Calculated properties

Compound & Space group & System & Method & Result \\
\hline
strontium fluoride (SrF2) & - & slab cut parallel to the (110) plane, approximately 8 Å thick, with Ca on the outermost Sr sites & HSE06@PBE & conduction band minimum below the vacuum level 1.02 eV \\
ordered Hf0.75Ti0.25C & C2/m & - & DFT-PBEsol & unit-cell edge length a 10.63 Å; lattice parameter b 3.212 Å; lattice parameter c 5.554 Å \\